polar orthorhombic (Pca21) ZrO2 with Y on 6.25% of the cation sites and compensating vacancies on 1.56% of the O sites, (001) film at +1% biaxial strain, one quasi-random Zr30Y2O63 cell by r2SCAN+rVV10 → volume per cation 34.73 Å3, average anion off-centering along the polar direction, relative to the fluorite sites 0.260 Å, average in-plane normal stress, (σ1 + σ2)/2, tension positive 4.1 GPa
hydrogen interstitial (H_i) in amorphous Ga-Zn oxide with Ga:Zn = 5:1, mean over samples by r2SCAN (remark: a learned potential made the glass; the activation energy is too high, to judge by measurements) → macroscopic migration barrier, highest saddle on the easiest long-range path minus deepest-site energy, q = +1 1.35 eV